1. rock salt GaN with Zn on 4.17% of the cation sites and Nb on 2.08% of the cation sites, stress-free, one quasi-random Ga45Zn2NbN48 cell: r2SCAN+rVV10 volume per cation 18.82 Å³